Calculated properties

| formula | space group | case | functional | remark | result |
|---|---|---|---|---|---|
| Sr2AgAuO4 | C2/m | Na substituting for Sr, 1 in 6 | r²SCAN | doubtful | lattice constant b 9.359 Å |
| InGaAl8P8Sb2 | C2 | - | HSE | doubtful: it includes the strain energy of another functional's geometry | energy of mixing from InAl4P4Sb and GaAl4P4Sb in the Imm2 structure 0.986 meV/atom |